Computed values

| formula | space group | method | result | expt. |
|---|---|---|---|---|
| Cd1 Hg2 Te3 | P3m1 | MACE-MPA-0 (machine-learned potential) | elastic constant C44 11.42 GPa; Poisson's ratio (Hill average) 0.332; longitudinal speed of sound in a polycrystal 2.833 km/s; transverse speed of sound in a polycrystal 1.419 km/s; elastic Debye temperature 142.3 K | - |
| O6 Pb1 Sr2 Ti1 | P4/mmm | SevenNet-0 (machine-learned potential) | elastic constant C44 63.66 GPa; Poisson's ratio (Hill average) 0.259; longitudinal speed of sound in a polycrystal 6.063 km/s; transverse speed of sound in a polycrystal 3.460 km/s; elastic Debye temperature 475.5 K | - |
| body-centered cubic K | - | LDA | elastic constant C44 3.15 GPa; Poisson's ratio (Hill average) 0.358 | C44 = 1.88 GPa (single crystal, 298 K, adiabatic), Poisson's ratio = 0.35 (bcc, polycrystal, derived from measured elastic moduli) |
| ordered Sn0.1Si0.9 | I-4m2 | PET-OMAD-S (machine-learned potential) | elastic constant C44 49.99 GPa | - |
| NbTeF2 | P4/mmm | SevenNet-l3i5 (machine-learned potential) | elastic constant C44 15.94 GPa; Poisson's ratio (Hill average) 0.320; longitudinal speed of sound in a polycrystal 5.301 km/s; transverse speed of sound in a polycrystal 2.730 km/s; elastic Debye temperature 318.5 K | - |
| Ga1 Si1 Y1 | P-62m | SevenNet-l3i5 (machine-learned potential) | elastic constant C44 27.86 GPa | - |
| Mg4 S1 Se1 Te2 | R3m | MACE-MPA-0 (machine-learned potential) | elastic constant C44 12.79 GPa; Poisson's ratio (Hill average) 0.346; longitudinal speed of sound in a polycrystal 4.534 km/s; transverse speed of sound in a polycrystal 2.200 km/s; elastic Debye temperature 237.8 K | - |
| Cd3ZnSe3Te | P3m1 | Stillinger-Weber (force field) | elastic constant C44 27.11 GPa; Poisson's ratio (Hill average) 0.273; longitudinal speed of sound in a polycrystal 4.022 km/s; transverse speed of sound in a polycrystal 2.246 km/s; elastic Debye temperature 245.6 K | - |